Calculated properties

bond-order (force field) run on WZ gallium monoarsenide, (11-20) surface plane, t_film = 12.2 Å finished: γ_surf = 1.08 J m⁻²; vs experiment: GaAs (F-43m): surface energy 0.87 J/m² ((110) face, fracture energy, fracture experiments)